{"formula": "Hf6N5", "sg": "C2/m", "xc": "DFT-r2SCAN", "volume [A^3/atom]": 12.6}